DFT results

Ga2Te5 (101) [I4/m], 5.1 Å film by GGA-PBEsol => CBM depth below vacuum 4.03 eV
Hg2Zn2S3Se [Pm] by HSE => computed largest energy gap near the Fermi level 1.273 eV, computed HOMO-LUMO energy gap ΔE_HL 1.273 eV
TaCo2Ni [I-4m2] by HSE => magnetic moment per atom 0.59 μ_B/atom
PdTl2F6 (110) [Fm-3m], 9.0 Å film by GGA-PBEsol => VBM depth below vacuum 7.27 eV